formula  space group  case  method  remark  result
Cr1 V5  P6₃/mmc  neutral v_V defect (16-fold site), supercell size: 36 atoms  HSE12s  -  density of states within about 0.4 eV of the Fermi energy 0.652 states/eV per atom
Ag2 Cr2 S6 Si1  C2/m  Br_S defect (3-fold site), site fraction 1/18  PBEsol+DMFT  not the ground state  maximum long-time d-shell magnetic moment in the paramagnetic phase 3.456 μ_B; max. d-shell μ_inst 3.634 μ_B
Ba1 Bi1 Cd1 P1 Sr1 (1 0 0) surface  Cmc2₁  slab thickness = 9.2 Å  DFT-HSE06  -  CBM depth below vacuum 2.79 eV
Hf3ZrP3O  Imma  -  DFT-PBEsol  -  formation enthalpy -1.48 eV atom⁻¹
Al4 Ge2 La1 Ni1  R3̄m  neutral V_Ge defect, 32-atom simulation cell, with respect to the elemental phases  PET-OMAD-S (machine-learned potential)  -  E_form 1.80 eV
RbAlS2  C2/c  -  DFT-PBEsol  -  average volume per atom 27.7 A^3/atom
Ga8 Mg1  I4/mmm  -  HISS  -  density of states within about 0.4 eV of the Fermi energy 0.335 states/eV per atom
Ti6Pb2O  P-3m1  In substituting for Pb, 1 in 6  BLYP  -  density of states within about 0.4 eV of the Fermi energy 1.072 states/eV per atom
Hf6 In2 N1 (101̄0) surface  P3̄m1  slab thickness = 10.8 Å  r2SCAN+SOC  -  surface energy σ 1.61 J m-2
Cu4 Ta1 Zn5  P4/mmm  -  DFT-PBEsol  -  density of states within about 0.4 eV of the Fermi energy 0.300 states/eV per atom
Zr7In  Fm-3m  neutral Zr vacancy (next to 2 In and 10 Zr), 32-atom cell, In-rich  DFT-HSE06  doubtful: it includes the strain energy of another functional's geometry  E_form 2.10 eV
Ag1 Cl3 Na2  Fmmm  -  DFT-r2SCAN  -  average volume per atom 21.8 A^3/atom
BeNa2SiSe4  I-4  -  DFT-r2SCAN  -  hole effective mass m_h* harmonically averaged over directions 0.550 m_0
Se1 Te1 Zr1  C2/m  -  DFT-r2SCAN  -  density of states within about 0.2 eV of the Fermi energy 0.078 states/eV per atom
ScOBr (scandium oxybromide)  -  2D slab  N12  -  VBM depth below vacuum 7.05 eV
H1 Se2 Y1  -  2D slab  TASK  -  calculated maximum gap around the Fermi energy 3.036 eV; calculated highest occupied to lowest unoccupied eigenvalue gap 3.036 eV
Cu3 La4 Ru1  Pmm2  -  r2SCAN+SOC  -  density of states within about 0.4 eV of the Fermi energy 0.798 states/eV per atom
Ni1 V5 (0 1 0) surface  Cmmm  slab thickness = 6.0 Å  DFT-r2SCAN  -  density of states within about 0.2 eV of the Fermi energy 1.902 states/eV per atom
Co1 Ir2 Sc1  C2/m  -  DFT-r2SCAN  -  aggregate compressional wave velocity V_P 4.673 km/s; aggregate shear-wave velocity V_S 2.399 km/s; Debye temperature (elastic) 327.2 K
Cd4 Se5 Zn1 (112̄0) surface  R3m  slab thickness = 6.3 Å  DFT-r2SCAN  -  CBM depth below vacuum 3.95 eV
Ag1 Cu8 (101̄1) surface  R3̄  slab thickness = 7.6 Å  r2SCAN+D4  -  vacuum work function 4.37 eV
Ba6Ni5O15  R32  -  DFT-PBEsol  -  formation enthalpy -1.87 eV atom⁻¹
HfTaNb  P3m1  (11-20) surface, 9.4 Å film  DFT-PBEsol  -  density of states within about 0.2 eV of the Fermi energy 1.357 states/eV per atom
Co4 Ge6 Sr1  I4̄2m  -  DFT-PBEsol  -  calculated E_gap 0.00 eV